Computed values

r2SCAN meta-GGA predicts that Ag on Hf's site in monoclinic HfO2 (P21/c) (net spin 1 μB at charge -2 and 0 μB at charge -3) (remark: such values missed their lab check) has an emission FWHM at 0 K for electron capture in charge state -2 of 0.46 eV.